First-principles data

Calculations on U4ZrN5 [I4/m] with r²SCAN (remark: the magnetic order is undecided) yield a net magnetic moment of 0.00 μB/atom.